Simulation summary

- InP(110) slab, initially bare, with Cl surface coverage of 8.2 atoms per square nanometre, reaction Cl(g) → Cl(surface), 1.47 nm² surface cell: rev-vdW-DF2//r2SCAN+rVV10 (remark: r2SCAN+rVV10 missed its lab check on metals; a rebuilt layer, which a real surface needn't reach) mean reaction energy (from zero up to this coverage) -3.04 eV
- initially bare Mo(110), after adsorbing 3.6 N per nm², reaction 1/2 N2(g) → N(surface), 0.84 nm² cell: r2SCAN+rVV10 (remark: this method missed its lab check) mean reaction energy (from zero up to this coverage) -2.06 eV, mean reaction energy (from 1.2 per nm² up to this coverage) -2.15 eV
- aluminum (110) surface, bare before adsorption, with 2.2 × 10¹⁴ I atoms/cm² adsorbed, reaction I(g) → I(surface), 0.90 nm² surface cell: r2SCAN+rVV10 (remark: this method missed its lab check) mean reaction energy (from zero up to this coverage) -2.81 eV
- palladium (111) surface, bare before adsorption, with 1.3 × 10¹⁴ H atoms/cm² adsorbed, reaction 1/2 H2(g) → H(surface), 0.79 nm² surface cell: RPBE//r2SCAN+rVV10 (remark: r2SCAN+rVV10 missed its lab check; its electronic state is in doubt; r2SCAN+rVV10's magnetism here may be an artefact) mean reaction energy (from zero up to this coverage) -0.34 eV
- mixed H/Cl-terminated Si(110), made from the one-H-per-top-Si-atom surface by replacing 0.8 H per nm² with Cl, reaction H(surface) + HCl(g) → Cl(surface) + H2(g), 1.25 nm² surface cell: HSE06//r2SCAN+rVV10 (remark: r2SCAN+rVV10 missed its lab check on metals) mean reaction energy (from zero up to this coverage) -0.61 eV
- copper (110) surface, bare before adsorption, with 2.8 × 10¹⁴ Cl atoms/cm² adsorbed, reaction 1/2 Cl2(g) → Cl(surface), 0.72 nm² surface cell: r2SCAN+rVV10 (remark: this method missed its lab check) mean reaction energy (from zero up to this coverage) -2.56 eV, mean reaction energy (from 1.4 per nm² up to this coverage) -2.58 eV
- rearranged form of α-cristobalite SiO2(101) with NH2, after replacing 2.5 NH2 per nm² by Cl, reaction NH2(surface) + HCl(g) → Cl(surface) + NH3(g), 1.63 nm² surface cell: r2SCAN+rVV10 (remark: not checked against measurements; the surface is metastable, as it has a lower form) mean reaction energy (from zero up to this coverage) -0.31 eV, mean reaction energy (from 1.2 per nm² up to this coverage) -0.30 eV
- HF-adsorbed GaAs(110) (surface density 2.2 HF nm⁻², no preadsorbed species), reaction HF(g) → HF(surface, split or whole), 1.35 nm² surface cell: rev-vdW-DF2//r2SCAN+rVV10 (remark: r2SCAN+rVV10 missed its lab check on metals) mean reaction energy (from zero up to this coverage) -0.83 eV, mean reaction energy (from 0.7 per nm² up to this coverage) -0.87 eV
- originally pristine β-phase Si3N4(10-10) surface that has adsorbed 0.8 HF per square nanometer, reaction HF(g) → HF(surface, split or whole), 1.32 nm² surface cell: RPBE//r2SCAN+rVV10 (remark: not checked against measurements; a rebuilt layer, which a real surface needn't reach) mean reaction energy (from zero up to this coverage) -4.13 eV
- O adsorbed on clean Ge(100)-p(2×2) with tilted dimers, 1.6 atoms/nm², reaction 1/2 O2(g) → O(surface), 1.28 nm² surface cell: r2SCAN+rVV10 (remark: this method missed its lab check on metals; a rebuilt layer, which a real surface needn't reach) mean reaction energy (from zero up to this coverage) -2.58 eV, mean reaction energy (from 0.8 per nm² up to this coverage) -2.67 eV
- hydroxylated β-Ga2O3(010) slab with initial terminal and bridging OH densities of 5.8 and 5.8 nm⁻², respectively, and Cl in place of 0.7 OH per nm², reaction OH(surface) + HCl(g) → Cl(surface) + H2O(g), 1.37 nm² surface cell: RPBE//r2SCAN+rVV10 (remark: not checked against measurements) mean reaction energy (from zero up to this coverage) -0.55 eV
- fluorinated ZnO(0001) (wurtzite, starting from 5.6 bridging F/nm², 1.8 O/nm² removed, 2 F added per removed O), reaction O(surface) + F2(g) → 2 F(surface) + 1/2 O2(g), 1.08 nm² surface cell: r2SCAN+rVV10 (remark: not checked against measurements; a rebuilt layer, which a real surface needn't reach; the polar slab has an unscreened field) mean reaction energy (from zero up to this coverage) -4.99 eV
- hydroxylated monoclinic HfO2(001), with 7.6 bridging OH per nm², after replacing 7.6 OH per nm² by Br, reaction OH(surface) + HBr(g) → Br(surface) + H2O(g), 1.05 nm² cell: HSE06//r2SCAN+rVV10 (remark: not checked against measurements) mean reaction energy (from zero up to this coverage) 0.27 eV, mean reaction energy (from 5.7 per nm² up to this coverage) 0.77 eV
- NiAl(110) slab, initially bare, with S surface coverage of 8.7 atoms per square nanometre, reaction 1/2 S2(g) → S(surface), 0.92 nm² surface cell: rev-vdW-DF2//r2SCAN+rVV10 (remark: r2SCAN+rVV10 missed its lab check; a rebuilt layer, which a real surface needn't reach) mean reaction energy (from zero up to this coverage) -2.11 eV, mean reaction energy (from 4.3 per nm² up to this coverage) -1.81 eV
- initially bare Pt(110), after adsorbing 9.2 Cl per nm², reaction Cl(g) → Cl(surface), 0.87 nm² cell: rev-vdW-DF2//r2SCAN+rVV10 (remark: r2SCAN+rVV10 missed its lab check; its electronic state is in doubt; r2SCAN+rVV10's magnetism here may be an artefact) mean reaction energy (from zero up to this coverage) -2.98 eV
- originally bare MgO(100) in which 5.7 O per nm² were replaced by 2 Cl apiece, reaction O(surface) + 2 HCl(g) → 2 Cl(surface) + H2O(g), 1.41 nm² surface cell: HSE06//r2SCAN+rVV10 (remark: not checked against measurements; a rebuilt layer, which a real surface needn't reach) mean reaction energy (from zero up to this coverage) -0.92 eV, mean reaction energy (from 2.8 per nm² up to this coverage) -0.78 eV